Computed values

According to LAK, LaAc (space group #123) (remark: doubtful: it includes the strain energy of another functional's geometry) has a ΔH$_{mix}$ from the Fm$\bar{3}$m end members Ac and La of -3.066 meV atom⁻¹.